DFT results

crystal, space group, case, method, workfunction [eV]
Sr2Ir3CuGa4, "P-4m2, #115", "(100) surface, terminated by SrIr2Ga2 over SrIrCuGa2", r²SCAN, 3.70
HfAuGa, P-6m2, "(10-10) surface, ending in half a plane of Au over Hf", r²SCAN, 4.83
Ruddlesden–Popper Sr4V3O10, -, "(101) surface, terminated by VO over O and Sr", r²SCAN, 2.39
antiperovskite Sr3SnO, "Pm-3m, #221", "(100) surface, terminated by Sr2O over SrSn", r²SCAN+rVV10, 2.95
FeNiAl2, "P4/mmm, #123", "(110) surface, terminated by 2 Al over FeNi", r²SCAN, 3.49
C15b YMgNi4, -, "(111) surface, terminated by Ni over Y", r²SCAN, 3.65
Sc5HfN4, "C2/m, #12", "(20-1) surface, terminated by a half-occupied layer of Sc over 2 N", r²SCAN, 3.48
Sr3Hg2, P4/mbm, "(100) surface, ending in Hg over Sr", r²SCAN, 2.73